Calculated properties

formula; case; method; remark; cross section at the 1st of 4 maxima in the O K-edge NEXAFS spectrum [Mb]; O K-edge absorption cross section at the 2nd of 4 peaks [Mb]; O K-edge absorption cross section at the 3rd of 4 peaks [Mb]; O K-edge NEXAFS peak height (absolute cross section, 4th of 4 peaks) [Mb]
a-InGaZnO4 (cooling rate 270 K/ps); O atom (neighbours Zn at 1.88 Å (which has 4 O), In at 2.15 Å (5 O), In at 2.21 Å (6 O), In at 2.49 Å (6 O)), non-defective cell, melt-quench realization 4, spectrum broadened by 1 eV, photon energies calibrated using the experimental ZnO peak; r²SCAN with a full core hole; "not checked against measurements; a learned potential made the glass"; 1.01; 0.83; 0.68; 0.38